{"formula": "YIn2N3", "sg": "P-3m1", "case": "on the lattice of YSc2N3", "xc": "DFT (PBE)", "shear modulus (Hill average) [GPa]": 111.2, "Young's modulus (Hill average) [GPa]": 286.1, "elastic constant C11 [GPa]": 395.7, "elastic constant C12 [GPa]": 152.3, "elastic constant C13 [GPa]": 134.3}
{"formula": "Sb2Sc2Se3Te3", "sg": "Cm", "xc": "SevenNet-0+D3(BJ) (machine-learned potential)", "shear modulus (Hill average) [GPa]": 14.53, "Young's modulus (Hill average) [GPa]": 38.76, "Poisson's ratio (Hill average)": 0.334}
{"formula": "WO2", "sg": "P63/mmc", "xc": "PBE+D3(BJ)", "shear modulus (Hill average) [GPa]": 61.25, "Young's modulus (Hill average) [GPa]": 154.9, "elastic constant C11 [GPa]": 526.2, "elastic constant C12 [GPa]": 174.2, "elastic constant C13 [GPa]": 10.15}
{"formula": "IrRhCo2", "sg": "R-3m", "xc": "MACE-MPA-0 (machine-learned potential)", "shear modulus (Hill average) [GPa]": 137.5, "Young's modulus (Hill average) [GPa]": 348.3, "elastic constant C11 [GPa]": 502.7, "elastic constant C12 [GPa]": 183.3, "elastic constant C13 [GPa]": 121.3, "elastic constant C33 [GPa]": 407.5}
{"formula": "Re2ScTaV2", "sg": "Imm2", "xc": "MACE-MPA-0 (machine-learned potential)", "shear modulus (Hill average) [GPa]": 60.34, "Young's modulus (Hill average) [GPa]": 165.0}
{"formula": "wurtzite cadmium sulphide", "xc": "SevenNet-0+D3(BJ) (machine-learned potential)", "shear modulus (Hill average) [GPa]": 13.19, "Young's modulus (Hill average) [GPa]": 36.83, "elastic constant C11 [GPa]": 77.74, "elastic constant C12 [GPa]": 53.76, "elastic constant C13 [GPa]": 45.36, "elastic constant C33 [GPa]": 86.99, "measured": "shear modulus = 15 GPa, Young's modulus = 45 GPa, C11 = 81 GPa (hexagonal, single crystal), C12 = 50.4 GPa (greenockite, single crystal, 298 K, constant electric field), C13 = 46.2 GPa (hexagonal, single crystal, constant electric field), C33 = 93.8 GPa (hexagonal, single crystal, constant electric field)"}
{"formula": "ordered LaSe0.75S0.25", "sg": "Pm-3m", "xc": "DFT (PBE)", "shear modulus (Hill average) [GPa]": 34.82, "Young's modulus (Hill average) [GPa]": 89.88, "elastic constant C11 [GPa]": 177.5, "elastic constant C12 [GPa]": 18.58, "elastic constant C44 [GPa]": 18.53}
{"formula": "Ga2AlPAs2", "sg": "P3m1", "xc": "MACE-MPA-0 (machine-learned potential)", "shear modulus (Hill average) [GPa]": 38.62, "Young's modulus (Hill average) [GPa]": 99.26, "elastic constant C11 [GPa]": 138.5, "elastic constant C12 [GPa]": 52.30, "elastic constant C13 [GPa]": 42.56, "elastic constant C33 [GPa]": 141.1}
{"formula": "InPb4PdY2", "sg": "P4/mmm", "xc": "PET-OMAD-S (machine-learned potential)", "shear modulus (Hill average) [GPa]": 16.43, "Young's modulus (Hill average) [GPa]": 45.29, "elastic constant C11 [GPa]": 75.11, "elastic constant C12 [GPa]": 64.65, "elastic constant C13 [GPa]": 49.32, "elastic constant C33 [GPa]": 83.74}
{"formula": "Al2GaInSb4", "sg": "P-42m", "xc": "DFT (PBE)", "shear modulus (Hill average) [GPa]": 26.08, "Young's modulus (Hill average) [GPa]": 65.55, "elastic constant C11 [GPa]": 69.86, "elastic constant C12 [GPa]": 32.94, "elastic constant C13 [GPa]": 32.51}
{"formula": "Ba2CaWO6", "sg": "I4/m", "xc": "DFT (PBE)", "shear modulus (Hill average) [GPa]": 21.22, "Young's modulus (Hill average) [GPa]": 59.86, "elastic constant C11 [GPa]": 181.9, "elastic constant C12 [GPa]": 74.41, "elastic constant C13 [GPa]": 68.70}
{"formula": "AlGaInP3", "sg": "P3m1", "case": "with the lattice vectors of InGaAlAs3", "xc": "PET-MAD-S 1.6+D3(BJ) (machine-learned potential)", "shear modulus (Hill average) [GPa]": 38.77, "Young's modulus (Hill average) [GPa]": 91.94, "elastic constant C11 [GPa]": 105.0, "elastic constant C12 [GPa]": 23.95, "elastic constant C13 [GPa]": 15.74, "elastic constant C33 [GPa]": 118.2}